First-principles data

crystal  space group  system  theory  remark  result
α-silicon nitride  P31c, No. 159  Ti-for-Si substitution (Ti_Si), 6c Wyckoff site, 4 N neighbors, mean distance 1.74 Å  DD-RSH-CAM  less sure for a partly filled d or f shell; a charge may not be stable; the carriers may be the host's own; this method missed its lab check  transition level above valence band (-2/-3) 7.07 eV; transition level below conduction band (-2/-3) 0.19 eV; transition level above valence band (-3/-4) 7.21 eV; transition level below conduction band (-3/-4) 0.05 eV
sapphire (alumina)  -  Ca-for-Al substitution adjacent to a C-for-O substitution (Ca_Al–C_O), charge-state-specific ground-state geometry  hybrid DFT (HSE06)  the pair may not be bound; not checked against measurements  transition level above valence band (-1/-2) 4.71 eV; pressure coefficient of the transition level's height above the valence band (-1/-2) 17 meV/GPa; pressure coefficient of the transition level's depth below the conduction band (-1/-2) 34 meV/GPa
sphalerite (zinc sulfide)  -  S vacancy adjacent to an Al-for-Zn substitution (V_S–Al_Zn), charge-state-specific ground-state geometry  hybrid DFT (HSE06)  the pair may not be bound; not checked against measurements  transition level above valence band (+3/+1) 1.14 eV; pressure coefficient of the transition level's height above the valence band (+3/+1) -113 meV/GPa; pressure coefficient of the transition level's depth below the conduction band (+3/+1) 176 meV/GPa
zinc-blende GaP  F-43m  Re on Ga's site, net spin 0 μB at charge 0 and 1 μB at charge -1  DFT (r2SCAN)  this method missed its lab check  transition level above valence band (0/-1) 1.52 eV; transition level below conduction band (0/-1) 0.32 eV
4H-silicon carbide  P6₃mc, No. 186  C vacancy adjacent to a vanadium-for-Si substitution, on the hexagonal C and hexagonal Si sites, net moment 1 μB at charge 0 and 0 μB at charge -1  DD-r2SCAN  the spin is unsure  transition level above valence band (0/-1) 1.89 eV; transition level below conduction band (0/-1) 1.61 eV
boron nitride (BN)  F-43m, No. 216  Bi-for-B substitution (Bi_B)  G0W0@r2SCAN + r2SCAN relaxation energies  spin-orbit coupling matters here, and is left out; not converged with the cell's size; an unsure finite-size correction; the host's gap may be too narrow; not checked against measurements  transition level above valence band (+2/+1) 3.00 eV
ordered Ga₀.₁₂₅Al₀.₈₇₅N  Cm, No. 8  Sr-for-Al substitution (Sr_Al), alloy with ordered site occupancy, 2a crystallographic site with 4 adjacent nitrogen atoms, 1.90 Å away on average  hybrid DFT (HSE06)  a lower state may be missing; the host's gap may be too narrow; not checked against measurements  transition level above valence band (+1/0) 0.70 eV; transition level below conduction band (+1/0) 4.53 eV; transition level above valence band (0/-1) 1.33 eV; transition level below conduction band (0/-1) 3.90 eV
Zr substituting for Se in free-standing monolayer 2H-WSe₂  -  -  hybrid DFT (HSE06)  a charge is only barely stable; such values missed their lab check  transition level above valence band (+1/0) 0.13 eV; transition level below conduction band (+1/0) 1.95 eV; transition level relative to the vacuum level (+1/0) -5.34 eV
zircon-type ZrSiO₄  -  interstitial Mo (Moᵢ)  hybrid DFT (HSE06)  a lower state may be missing; less sure for a partly filled d or f shell; the host's gap may be too narrow; this method missed its lab check  transition level above valence band (0/-2) 5.52 eV; transition level below conduction band (0/-2) 0.93 eV
added Ni atom in a-La₂Si₂O₇  -  averaged over cells with only the lowest-energy site of each counted  DD-PBE0 on r2SCAN geometries  not checked against measurements; a learned potential made the glass  transition level above valence band (+3/+2) 1.43 eV; transition level above valence band (+2/+1) 3.69 eV; transition level above valence band (+1/-1) 5.33 eV
rhombohedral perovskite lanthanum aluminate  -  Mg-for-Al substitution (Mg_Al)  r2SCAN with HSE06 band edges + a polaron self-interaction correction  r2SCAN misplaces the host's 4f levels; the host's gap may be too narrow; this method missed its lab check  transition level above valence band (0/-1) 0.63 eV; transition level below conduction band (0/-1) 4.69 eV
2H-aluminum nitride  -  Al vacancy adjacent to a Mg-for-Al substitution (V_Al–Mg_Al), total magnetic moment 1 μB for q = +1 and 2 μB for q = 0, metastable configuration at q = 0  DFT (r2SCAN)  one charge is never the lowest (negative U); the same atoms are lower as another defect; the spin is unsure; may be a broken-symmetry spin state; one charge would lose its carrier to a band; this method missed its lab check  transition level above valence band (+1/0) -0.06 eV; transition level below conduction band (+1/0) 4.97 eV
m-zirconia  -  Ba-for-Zr substitution (Ba_Zr), N↑ − N↓ equivalent to 1 μB at q = -1 and 0 μB at q = -2  DD-r2SCAN  one charge is never the lowest (negative U)  transition level above valence band (-1/-2) 1.88 eV; transition level below conduction band (-1/-2) 4.13 eV
cassiterite (tin dioxide)  -  Os-for-Sn substitution (Os_Sn), N↑ − N↓ equivalent to 3 μB at q = +1 and 2 μB at q = 0  DFT (r2SCAN)  this method missed its lab check  transition level above valence band (+1/0) 1.45 eV; transition level below conduction band (+1/0) 0.33 eV
added Ga atom in a-La₂O₃  -  averaged over cells with only the lowest-energy site of each counted  DD-PBE0 on r2SCAN geometries  not checked against measurements; a learned potential made the glass; charge or spin leaves the guest in some cells; this method may prefer other sites; a charge between them is left out, as it didn't stay on the guest  transition level above valence band (+3/+1) 3.72 eV
ferroelectric orthorhombic hafnium oxide  -  C-for-O substitution (C_O), 4-fold Hf-coordinated O site, mean distance 2.18 Å, total magnetic moment 0 μB for q = +2 and 1 μB for q = +1, metastable configuration for q = +2  DFT (r2SCAN)  this method missed its lab check  transition level above valence band (+2/+1) 1.84 eV; transition level below conduction band (+2/+1) 3.10 eV